{"compound": "InAl3N2As2", "space_group": "P3m1, No. 156", "system": "ordered P3m1 structure with 6% unlike-atom pairs", "method": "DFT-r2SCAN", "remark": "doubtful: it includes the strain energy of another functional's geometry", "total energy with respect to the P3m1 configuration with 22% unlike-atom pairs [meV per atom]": 55.51}